First-principles data

La-doped antipolar orthorhombic Pbca HfO₂ with 6.25% La on the cation sites and 1.56% charge-compensating O vacancies on the O sites, clamped to the polar phase's (111) plane at +2% biaxial strain, in its own lowest orientation, one quasi-random Hf30La2O63 cell; PBEsol (remark: not checked against measurements); energy relative to the polar orthorhombic Pca2_1 film: -12.8 meV per formula unit